Calculated properties

bare Mo(110), band of the antisymmetric C-H stretch of CH3 bonded to Mo and Si (2 modes per cell) at the reacting site after the step SiHMe3 → SiMe3* + H*, 1.1 nm² cell by GGA-PBEsol (remark: the product may have lower forms) → average length of the bonds undergoing the stretching vibration 1.103 Å
Ir(111)-(2×2)-O (fcc hollow, 1/4 ML), band of the C-H stretch of CH bonded to two C and Ir (the lower in wavenumber of 2 such; one mode per cell) at the reacting site after the step RuCp2 → Ru(C5H5)* + C5H5*, 1.0 nm² per periodic cell by rev-vdW-DF2 (remark: the product may have lower forms) → average length of the bonds undergoing the stretching vibration 1.097 Å